- Sc in place of one Mo atom 1.4 Å below the Mo(100) surface: BEEF-vdW on rescaled rev-vdW-DF2 geometries (remark: the same calculation in rev-vdW-DF2 missed its lab check on pure metals) substitution energy E_sub (Sc on the Mo site, elemental solid reference states) 0.20 eV, energy of the impurity at this site relative to the same kind of site 4.6 Å deep (negative means more stable here) -0.15 eV
- amorphous ternary oxide containing indium and zinc in a mole ratio of 1 to 1, O atom (bonded to 4 In; to 3 In without the defect; 2.56 Å from the defect) at an O vacancy with one H 3.4 Å away (charge -1; as H on metal; the missing O was bonded to 3 In and 1 Zn; the metals nearest to the vacant site are Zn at 1.6 Å, In at 1.9 Å, In at 1.9 Å, In at 2.8 Å and In at 3.4 Å): r2SCAN (remark: not checked against measurements; a learned potential made the glass; it may ionize in a larger cell; metals trap two of the electrons, and in HSE06 such forms are almost never as stable as charge +1; without the cell's charged background, about 0.2 eV higher per unit of positive charge; with the core hole its sign may differ) O 1s binding energy shift without final-state effects, relative to the O average in the defect-free film 0.27 eV, initial-state ΔBE(O 1s) vs. the same atom without the defect 0.51 eV
- C interstitial near the nitrided SiO2/4H-SiC interface on the polar faces, 5.6 Å into the amorphous SiO2 from interface 2, the C face, (000-1), of 4H-SiC against nitrided SiO2, bonded to 2 O + 1 Si at charge +2, bonded to 1 O + 2 Si at charge -2: r2SCAN (remark: one site in one model; includes a wider rearrangement of the stack; not converged with the cell's size; the same calculation in HSE06 missed its lab check) effective correlation energy U (negative for negative-U behavior), charge state +1 -0.39 eV
- monoclinic gallia, Ti–O defect pair (Ti_Ga–O_i), charge +1, on the Ga site with 6 O at 1.94 to 2.07 Å and the O site with 3 Ga at 1.84 to 1.94 Å, atom: Ga with 5 O at 1.81 to 2.08 Å, 2.1 Å from the defect: r2SCAN QTAIM atomic charge of Ga in the ground state 1.95 e, Ga Bader charge variation ΔQ with respect to the perfect lattice 0.04 e
- In vacancy close to the interface between Al2O3 and the cation-terminated (001) surface of In0.5Ga0.5As, 0.3 Å into the In0.5Ga0.5As from interface 2, the lower cation-terminated (001) face of In0.5Ga0.5As against Al2O3, at a site bonded to 2 As + 3 O, Fermi level at the VBM of In0.5Ga0.5As, against tetragonal In: r2SCAN (remark: one site in one model; the defect moves or rebonds away from this site; includes a wider rearrangement of the stack; not converged with the cell's size; not checked against measurements) formation energy for a defect charge of +1 2.72 eV
- La_i in amorphous HfO2, charge +3, mean over cells: PBEsol on r2SCAN geometries (remark: not checked against measurements; a learned potential made the glass; a lower path may be missing) diffusion barrier for 10 Å of travel starting at the global-minimum site 5.28 eV
- the transition state in the aqueous oxidation of the Ge-Ge bond of GeH3-GeH3 (a cluster model of germanium) by ClO⁻, 3 further explicit waters, etchant at 1 mol/L, one-step oxidation; at this point: 2 Ge-O bonds form, Ge-Ge breaks and O-Cl breaks: ωB97M-V/SMD//B3LYP-D4 Wiberg index of the scissile Ge–Ge bond to the leaving group 0.71, central Ge atomic charge (IAO) 0.23 e, leaving-germanium IAO charge 0.47 e, Wiberg bond order (WBO) of the forming germanium–oxygen bond 0.19
- amorphous ternary oxide containing indium and gallium in a mole ratio of 1 to 2, O atom (bonded to 1 In and 2 Ga; 3.81 Å from the defect) at interstitial H (charge +1; as a hydroxyl; nearest metals Ga at 2.5 Å, In at 2.6 Å, Ga at 2.6 Å, In at 2.7 Å and In at 2.9 Å): LAK on r2SCAN geometries (remark: such values missed their lab check; a learned potential made the glass) ¹⁷O QCC (C_Q) 4.58 MHz
- cation-deficient wurtzite Zn0.67Mg0.33O with 4.17% of cation sites vacant to compensate Sc on 8.33% of cation sites, stress-free, one quasi-random Zn26Mg16Sc4O48 cell, lowest unconstrained path found for polarization reversal in 48 formula units: HSE06 on r2SCAN+rVV10 geometries theoretical band gap Eg (at the transition state) 3.25 eV
- Ni3Si (Pm-3m), interstitial Cl, another low site, Cl next to 6 Ni, host Ni displaced off the lattice sites, 1.15 Å from the nearest ideal Ni site: RPBE on rescaled r2SCAN geometries (remark: not checked against measurements; the small cell strains the interstitial, raising its energy) relative energy E_rel with respect to the site most favoured by r2SCAN (Cl with 6 neighbouring Ni, no zero-point correction) 0.07 eV
- added sulfur atom in amorphous TaN, in one cell, at the highest saddle of the easiest endless path, with nearby atoms N 1.65, Ta 2.42, Ta 2.59, Ta 2.60, Ta 2.67, Ta 2.86, Ta 3.05, Ta 3.07 Å away, without zero-point energy: PBEsol on rescaled r2SCAN geometries (remark: not checked against measurements; the glass itself settled at a saddle, which makes this unsure; a most stable site has a host atom moved to another place, and a lower one may have been missed; for H in metallic glasses such barriers are mostly above the measured ones; a learned potential made the glass) activation energy for diffusion 3.87 eV
- amorphous InGaZnO4 surface with 6.9 OH groups per nm², band of the O-H stretch of OH bonded to Ga (one mode per cell) at the reacting site before the step O-H* + O-SiH3* → (O)2SiH2* + H2 (earlier: SiH3(NiPr2) binds at O-H and loses NiPr2 as HNiPr2), 1.2 nm² cell: r2SCAN+rVV10 (remark: one small patch, and a learned potential made the glass) avg. bond length (stretching bonds) 0.962 Å, interatomic force constant along the bond axis, from the Cartesian Hessian 50.0 eV/Å²
- clean Ge(100)-p(2×2) with buckled dimers, band of the Mo-Ge stretch of Ge bonded to three Ge and Mo (mixed with the motion of the slab's own bonds; one mode per cell) at the reacting site after the step MoO2Cl* → MoO2* + Cl* (earlier: MoO2Cl2 dissociates at its bond to Cl), 1.3 nm² cell: PBEsol (remark: the product may have lower forms) harmonic frequency 314 cm-1
- scandium trialuminide (Pm-3m, No. 221), L12 structure, in uniaxial strain normal to (100), lateral lattice held: r2SCAN ρv² of the slowest elastic wave at 9% elongation 33.0 GPa, ρv² of the slowest elastic wave at 12% elongation 4.0 GPa
- monoclinic ZrO2 (P21/c), Ca on Zr's site next to Ta on Zr's site, charge -1, atom: Ca with 7 O at 2.22 to 2.40 Å, part of the defect: r2SCAN ΔSCF (remark: such values missed their lab check, which had only other elements) Ca 2p BE shift referenced to the calcium-on-zirconium defect with charge -2 0.27 eV, initial-state component of the Ca 2p XPS chemical shift, referenced to calcium substituting for zirconium in the -2 charge state 0.26 eV, core-hole screening contribution to the Ca 2p binding-energy shift with respect to substitutional Ca_Zr with charge -2 0.01 eV
- diffusion of the interstitial C along the coincidence interface of Si-terminated CoSi2(111) with β-Si3N4(0001), matched at 4:1 surface cells, rotated by 0°, Si3N4 strained by -1.2% and -1.2%: PBEsol (remark: the same calculation in r2SCAN missed its lab check; an idealized interface; the defect's lowest form includes an antisite, and might come apart; some host atoms leave their sites in the lowest form; depends on the coverage, as the cell is narrow) segregation energy relative to the same defect in bulk CoSi2 (negative = favourable) -0.64 eV
- tetragonal strontium titanium oxide, Ag incorporated on the Ti sublattice, charge 0, spin 1/2, about C1 symmetry, nucleus: Sr with 12 O at 2.57 to 2.95 Å, 3.39 Å from the atom with the most spin, mean of 2 alike: DD-PBE0 on HSE06 geometries (remark: this charge is never the stable one; some of the distortion may be the host's own) CQ(⁸⁷Sr) 10.8 MHz, net spin within the atom's Voronoi cell -0.001 electrons
- GaN in the NaCl (B1) structure containing 8.33% magnesium and 8.33% tin on the metal sites, stress-free, one quasi-random Ga40Mg4Sn4N48 cell: r2SCAN (remark: the same calculation in r2SCAN+rVV10 missed its lab check) E − Ewz 764.2 meV per formula unit
- O interstitial in amorphous In-Zn-O (In:Zn = 1:3), mean over sites: DD-PBE0 (remark: a learned potential made the glass; not checked against measurements; it may sooner change its charge at most sites; a lower hop is often missed) lowest single-hop barrier (charge 0, the O-O bond passes to another pair of O) 1.49 eV
- polar orthorhombic (Pca21) ZrO2 with Lu on 6.25% of the cation sites and compensating vacancies on 1.56% of the O sites, clamped to the polar phase's (111) plane at 0% biaxial strain, in its own lowest orientation, one quasi-random Zr30Lu2O63 cell: r2SCAN+rVV10 (remark: not checked against measurements) pseudocubic lattice parameter, shortest axis 5.070 Å, intermediate edge length of the pseudocubic cell 5.112 Å, max(apc, bpc, cpc) 5.270 Å
- In0.5Ga0.5As(110) slab, initially bare, with Cl surface coverage of 1.4 atoms per square nanometre, reaction HCl(g) → Cl(surface) + 1/2 H2(g), 1.46 nm² cell: HSE06//r2SCAN+rVV10 (remark: r2SCAN+rVV10 missed its lab check on metals; a rebuilt layer, which a real surface needn't reach; the alloy is an ordered stand-in) average reaction energy from zero to this coverage -0.56 eV
- hydroxylated (0001) surface of α-Al2O3 at a bridging OH coverage of 15.3 nm⁻², band of the O-H stretch of hydrogen-bonded OH bonded to two Al and Hf (2 modes per cell) at the reacting site after the step O-H* + HfBr4 → O-HfBr3* + HBr, 1.4 nm² cell: rev-vdW-DF2 (remark: such values missed their lab check in r2SCAN+rVV10; the product may have lower forms) intensity-weighted mean harmonic frequency 3196 cm-1
- amorphous multicomponent oxide with In, Ga and Zn cations in a mole ratio of 4:1:1, O atom (bonded to 4 In; 3.11 Å from the defect) at an O vacancy (charge 0; the missing O was bonded to 4 In; nearest metals In at 1.8 Å, In at 2.1 Å, In at 2.2 Å, In at 2.8 Å and In at 3.5 Å): r2SCAN (remark: not checked against measurements; a learned potential made the glass; includes a lasting rearrangement of the glass; with the core hole its sign may differ) O 1s binding energy shift without final-state effects, relative to the O average in the defect-free film 0.07 eV, initial-state ΔBE(O 1s) vs. the same atom without the defect -0.13 eV
- gaseous CH2CN, name: cyanomethyl radical: binary-encounter-Bethe (BEB) theory on G0W0 levels//ωB97X-D3(BJ) (remark: not checked against measurements) Maxwellian electron-impact ionization rate coefficient at Te = 2 eV 7.8e-17 m³/s, Maxwellian electron-impact ionization rate coefficient at Te = 3 eV 7.8e-16 m³/s, Maxwellian electron-impact ionization rate coefficient at Te = 5 eV 6e-15 m³/s, Maxwellian electron-impact ionization rate coefficient at Te = 10 eV 3.6e-14 m³/s
- Al3O3N glass, reaction Al-N + HCl → Al-Cl + H-N of one molecule with one Al-N bond, at one 1.97 Å bond picked as typical, with the attacked Al bonded to 3 O and 2 N, and the leaving N to 4 Al at angles of 88°, 98° and 124° to the bond: PBE0-D3(BJ) on r2SCAN+rVV10 geometries (remark: a learned potential made the glass; the molecule falls apart with no barrier) theoretical supercell band gap at Γ in the product state 4.46 eV
- Si2N2O (Cmc21), P on Si's site next to P on Si's site, charge +1, spin 1/2, about C1 symmetry, nucleus: P with 1 O at 1.50 Å and 3 N at 1.66 Å, part of the defect, 3.44 Å from the atom with the most spin: PBEsol on HSE06 geometries (remark: this charge is never the stable one) net spin within the atom's Voronoi cell 0.017 electrons
- monoclinic P21/c Hf0.25Zr0.75O2 with 6.25% cation-site La doping and 1.56% of O sites vacant for charge compensation, stress-free, one quasi-random Zr23Hf7La2O63 cell: LDA mean static dielectric constant at fixed strain 19.7, smallest principal component of the clamped static dielectric tensor 16.3, intermediate principal static κ at fixed strain 20.6, largest principal static dielectric constant at fixed strain 22.1
- reconstructed clean monoclinic HfO2(001) after replacing O with S at a density of 2.8 per nm², recoil ejection of HfS from the surface, kick along the outward normal to the group HfS as a whole with ligands that it shared with its neighbours, which has 4 Hf-O, 1 Hf-S and 1 S-Hf bonds to the surface and whose Hf lies 1.16 Å below the highest atom, 1.06 nm² cell at 0 K: r2SCAN+rVV10 on r2SCAN geometries (remark: not checked against measurements) ΔE for removal of neutral HfS to infinity (all atoms frozen) 19.97 eV
- a shorted capacitor of polar (Pca21) Hf0.5Zr0.5O2 (001) between Co-ended CoSi2(001) electrodes, 8 cation planes thick, ordered alloy, fluorite-type CoSi2 strained to fit the film, abrupt single-domain model, polarization counted from cubic fluorite: RPBE on r2SCAN+rVV10 geometries (remark: the same calculation in HSE06 missed its lab check; the electrode is strained by up to 5.1%) Φn (P pointing away from the interface) 1.26 eV, Schottky barrier for holes ΦBp (P toward the contact) 1.41 eV
- bare Pd(111), surface Pd atom (bonded to 9 Pd, and to C of the adsorbate; 0.1 Å above the adsorbate-free surface's top heavy atom; one of 5 alike) beside reacted W(CO)6 (split into C5O5W (on Pd) and CO (on Pd)), coverage 0.95 per nm²: r2SCAN ΔSCF on r2SCAN+rVV10 geometries (remark: its lab check passed, but had no case like this; other products may be lower) Pd 3d5/2 BE (vs. EF, one-point calibration to experiment) 335.51 eV, Pd 3d5/2 BE shift from the substrate signal 0.42 eV, Pd 3d5/2 core-level shift excluding final-state screening, relative to the same line of the substrate -0.05 eV, core-hole screening contribution to the Pd 3d5/2 BE shift relative to the substrate signal 0.47 eV
- beta-silicon carbide, C–O defect pair (C_Si–O_C), 3C polytype, charge +2, C3v symmetry, local vibrational mode: the only one, 2-fold degenerate: RPBE at r2SCAN's lattice (remark: may lie within the host's longitudinal optical band) harmonic vibrational frequency 1020 cm-1
- amorphous multicomponent oxide with In, Ga and Zn cations in a mole ratio of 2:1:3, O atom (bonded to 3 In and 1 Zn; 3.31 Å from the defect) at an O vacancy (charge 0; the missing O was bonded to 3 In and 1 Zn; nearest metals In at 1.7 Å, Zn at 1.9 Å, In at 2.5 Å, In at 2.6 Å and In at 3.2 Å): HSE06 on r2SCAN geometries (remark: such values missed their lab check; a learned potential made the glass; includes a lasting rearrangement of the glass) ¹⁷O QCC (C_Q) 1.52 MHz